compound & case & method & remark & result \\
\hline
a-In-Ga-O (In:Ga = 1:1) containing an O_i defect & at a site where it rests at charge 0 as a peroxide ion, with O bonded to Ga at 1.96 Å, Ga at 2.01 Å, and O bonded to Ga at 1.89 Å & r2SCAN & a learned potential made the glass; not checked against measurements, and a related check on crystals missed; one site in one model & transition level above valence band (0/-2) 0.77 eV \\
model SiOCH: methylated a-SiO$_2$, 2.8 Si-CH$_3$ nm⁻², 1.4 OH nm⁻² & reaction O-H* + Ru(dmbd)(CO)3 → O-Ru(CO)3(dmbd·H)* (Ru(dmbd)(CO)3 = tricarbonyl(2,3-dimethylbutadiene)ruthenium) at a full inhibitor layer of (dimethylamino)trimethylsilane (bound by SiMe3(NMe2) + H* → SiC3H9* + C2H7N; 0.7 per nm²), 1.45 nm² slab cell, gas phase at 10 Pa & transition-state theory on optB88-vdW//r2SCAN+rVV10 & not checked against measurements; an unconfirmed saddle; one patch of a glass that a learned potential made; the slab may have a lower form; with estimated vibrations & log10 of the rate constant of the reaction from the adsorbed state in s⁻¹ (250 °C) -4.7 \\
a-Si$_3$N$_4$ with 4.3 NH$_2$/nm² and 4.3 NH/nm² & reaction BuCCH → C6H9* + H* (by C-H scission, opening one of the surface's Si-N bonds; BuCCH = 1-hexyne), slab cell with a surface area of 1.16 nm² & r2SCAN+rVV10 & this method missed its lab check on barriers; its edge-sharing tetrahedra may be unusually reactive; one patch of a glass that a learned potential made; the slab has a lower form & activation barrier (from the adsorbed state) 1.61 eV; transition-state energy (relative to the separated reactants) 0.82 eV \\
OSG network (SiCOH) of composition Si$_{32}$C$_{16}$O$_{48}$H$_{32}$ whose bridging units are 25% CH$_2$ & one He atom, energetically preferred site in one glass model, centered 2.93 Å from the nearest atom of the unperturbed network, closest approach He–H at 2.93 Å & r2SCAN on r2SCAN+rVV10 geometries & not checked against measurements; the glass is a bond-switching model & solution energy (from the free gas, negative if bound) 0.00 eV \\
Si(100)-(2×1), with one Cl on each dimer atom & etch step (*Si)SiCl3 + *Si-Cl → *Si-*Si + SiCl4(g), where the two that stay were already bonded before the step (SiCl4 leaving, with a neighbour's Cl; once the site has reacted with 2 HCl), 1.18 nm² cell & RPBE//r2SCAN+rVV10 & not checked against measurements; includes the strain of a crowded layer & reaction energy (to the adsorbed products, before desorption) -0.46 eV \\
anatase titanium(IV) oxide & N$_{O}$ defect, charge +2, spin 1/2, about Cs symmetry, nucleus: N with 1 O at 1.37 Å and 3 Ti at 1.97 to 2.69 Å, part of the defect and with the most spin & HSE06 & this charge is never the stable one; the sign means little, as η is near 1 & quadrupole coupling eQVzz/h of ¹⁴N -4.78 MHz; field-gradient asymmetry η 1 \\
amorphous In-Zn oxide (In:Zn = 1:1) & O atom (bonded to 2 In and 1 Zn; 1.80 Å from the defect) at an O vacancy holding one H (charge +1; as H on metal; the missing O was bonded to 3 In and 1 Zn; nearest metals In at 2.0 Å, In at 2.3 Å, In at 2.5 Å, Zn at 2.6 Å and Zn at 2.6 Å) & r2SCAN & such values missed their lab check; a learned potential made the glass & quadrupole coupling C_Q of ¹⁷O 4.14 MHz; field-gradient asymmetry η 0.52 \\
encounter complex of Al(CH$_3$)$_2$Cl and SiCl$_2$ preceding the gas-phase insertion that yields Al(SiCl$_3$)(CH$_3$)$_2$ & calculated as a singlet & PBE0-D3(BJ)//ωB97X-D3(BJ) & not checked against measurements & enthalpy at 298 K relative to the separated reactants -91.0 kJ/mol \\
(100)-oriented HfF$_4$ surface & reaction Hf(CH3)3* + F* + CH4(g) → Hf(CH3)4* + HF(g) at a top Hf atom (originally bonded to 6 F), A = 1.52 nm² per surface cell & r2SCAN+rVV10 & not checked against measurements & reaction energy of the ligand's uptake 3.05 eV \\
gaseous BrCN & name: cyanogen bromide & ωB97M-V//ωB97X-D3(BJ) & - & Br 4p share of the extra electron's orbital in the relaxed anion 52 %; C 2s share of the extra electron's orbital in the relaxed anion 24 %; C 2p share of the extra electron's orbital in the relaxed anion 13 %; N 2p share of the extra electron's orbital in the relaxed anion 4 %; share of the extra electron's orbital in the relaxed anion that lies outside the free atoms' occupied shells 5 %; root-mean-square radius of the extra electron's orbital in the relaxed anion 1.8 Å \\
fragmentation of gaseous RuBr$_2$(CO)$_4$⁺ to RuBr(CO)$_4$⁺ and a neutral Br atom & - & ωB97M-V//ωB97X-D3(BJ) & not checked against measurements & dissociation energy at 0 K 1.54 eV \\
substitutional F at the Ti site 0.8 Å below the Si/Ti-terminated TiSi(210) surface & axes b < c < a, F relaxes off the site & rev-vdW-DF2 & this method missed its lab check on pure metals; metastable, as the impurity lies lower away from the site & substitution energy (F taken from gaseous HF minus ½ H2, Ti returned to solid Ti) 2.15 eV; segregation energy (from the like site 5.1 Å deep, negative if this site is favored) -1.71 eV \\